Task: estimate the GGA-PBE result for Mn2PAs (space group Pmc21) (-0.75% biaxial strain in the (001) plane).
Answer: total magnetic moment per atom 0.8 μB/atom

Q: What does GGA-PBEsol give for O3-type KCrO<sub>2</sub> (remark: not the ground state)?
A: The total magnetic moment per atom is 0.8 μB/atom.

Q: What does GGA-PBEsol give for a sheet of VBr3 (+0.5% biaxial strain in its plane)?
A: The total magnetic moment per atom is 0.5 μB/atom.

Task: estimate the PBE+rVV10L result for Re2Se3Te (space group P3m1).
Answer: total magnetic moment per atom 0.1 μB/atom

Task: estimate the PBE+U result for CuVOTe (space group No. 129).
Answer: total magnetic moment per atom 0.5 μB/atom

Q: What does HSE give for PbVO3 (space group P4mm) (spins alternating (100) planes)?
A: The total magnetic moment per atom is 0.0 μB/atom.

Q: What does GGA-PBEsol give for D022 Mn3Ga (space group I4/mmm) (+3% uniaxial strain along [100])?
A: The total magnetic moment per atom is 0.4 μB/atom.
Measurements on unstrained Mn3Ga (D022, I4/mmm) find a saturation moment per atom of 0.26 μB.

Task: estimate the GGA-PBE result for KTiS<sub>2</sub> (space group No. 166) (-3% biaxial strain parallel to (11-20)).
Answer: total magnetic moment per atom 0.2 μB/atom